Simulation summary

Within DFT-PBEsol, MnRhF₆ [R3̄] (at the lattice parameters of CoRhF₆) (remark: without LO-TO splitting) is found to have a highest zone-center phonon of 524 cm⁻¹. RbAgTe [P4/nmm] was studied in PET-OMAD-S (machine-learned potential), where its elastic constant C44 equals 7.82 GPa, its Poisson's ratio (Hill average) equals 0.289, its longitudinal speed of sound in a polycrystal equals 2.538 km/s, its transverse speed of sound in a polycrystal equals 1.383 km/s and its elastic Debye temperature equals 145.4 K. Within rev-vdW-DF2, Pt₃Au [P4/mmm] is found to have a formation energy of 0.04 eV per atom. dimanganese nitride [P6₃/mmc] (at p = 4 GPa) was studied in DFT-HSE06, where its volume equals 8.4 Å³ per atom.